Simulation summary

Task: estimate the LDA result for Mn3Ga (space group #194).
Answer: magnetization M 0.6 μB/atom
In the lab, Mn3Ga (tetragonal D0_22, I4/mmm) shows a saturation moment per atom of 0.25 μB (approximate value).

Q: What does GGA-PBEsol give for MnNi2Zn (space group #166) (on the lattice of MnIr2Zn)?
A: The magnetization M is 0.0 μB/atom.